With r²SCAN + T-matrix and Boltzmann transport, we obtain for interstitial O in wurtzite GaN (P63mc) (charge -2, no free-carrier scattering, 1e20 defects/cm³, averaged over directions) (remark: this method missed its lab check on dopants that give free carriers; the defect's scattering is probably a little low) a reduction of the lattice thermal conductivity at 300 K of 60 % and an added thermal resistivity at 300 K of 6.1 m K/kW.
Calculations on interstitial Al in BN (F-43m) (charge +3, no free-carrier scattering, 1e20 defects/cm³) with PBEsol (partly with r²SCAN force constants) + T-matrix and Boltzmann transport (remark: the same calculation in r2SCAN missed its lab check on dopants that give free carriers; the defect's scattering is probably a little low) yield a reduction of the lattice thermal conductivity at 300 K of 66 % and an added thermal resistivity at 300 K of 2.3 m K/kW.
With r²SCAN + T-matrix and Boltzmann transport, we obtain for carbon-site nickel in 4H-carborundum (4H polytype, quasi-cubic (k) C site, charge +2, Ni relaxed off the site, like an interstitial beside a vacancy, no free-carrier scattering, 1e20 defects/cm³, averaged over directions) (remark: this method missed its lab check on dopants that give free carriers; the defect's scattering is probably a little low) a reduction of the lattice thermal conductivity at 300 K of 69 % and an added thermal resistivity at 300 K of 5.1 m K/kW.
With PBEsol (partly with r²SCAN force constants) + T-matrix and Boltzmann transport, we obtain for zinc-site iron in B4 zinc monoxide (charge +1, 5 unpaired electrons, no free-carrier scattering, 1e20 defects/cm³, averaged over directions) (remark: the same calculation in r2SCAN missed its lab check on dopants that give free carriers; the defect's scattering is probably a little low; leaves out scattering by the defect's spin or reorientation) a reduction of the lattice thermal conductivity at 300 K of 7.2 % and an added thermal resistivity at 300 K of 1.7 m K/kW.
With HSE06 (partly with r²SCAN force constants) + T-matrix and Boltzmann transport, we obtain for interstitial arsenic in cubic diamond (carbon) (charge +1, 2 unpaired electrons, no free-carrier scattering, 1e20 defects/cm³) (remark: the same calculation in r2SCAN missed its lab check on dopants that give free carriers; leaves out scattering by the defect's spin or reorientation; from a small supercell, whose images affect the defect strongly) a reduction of the lattice thermal conductivity at 300 K of 84 % and an added thermal resistivity at 300 K of 2.0 m K/kW.
Calculations on aluminum-site yttrium in wurtzite aluminium nitride (neutral, 1e20 defects/cm³, averaged over directions) with PBEsol (partly with r²SCAN force constants) + T-matrix and Boltzmann transport (remark: the same calculation in r2SCAN missed its lab check) yield a reduction of the lattice thermal conductivity at 300 K of 61 % and an added thermal resistivity at 300 K of 4.9 m K/kW.
Calculations on interstitial lithium in diamond-cubic germanium (Fd-3m) (charge +1, no free-carrier scattering, 1e20 defects/cm³) with PBEsol (partly with r²SCAN force constants) + T-matrix and Boltzmann transport (remark: the same calculation in r2SCAN missed its lab check on dopants that give free carriers; the host's gap nearly or wholly closes in this functional) yield a reduction of the lattice thermal conductivity at 300 K of 9.3 % and an added thermal resistivity at 300 K of 2.0 m K/kW.
Calculations on Be on Si's site in diamond cubic Si (Fd-3m) (charge -2, no free-carrier scattering, 1e20 defects/cm³) with HSE06 (partly with r²SCAN force constants) + T-matrix and Boltzmann transport (remark: the same calculation in r2SCAN missed its lab check on dopants that give free carriers) yield a reduction of the lattice thermal conductivity at 300 K of 19 % and an added thermal resistivity at 300 K of 1.3 m K/kW.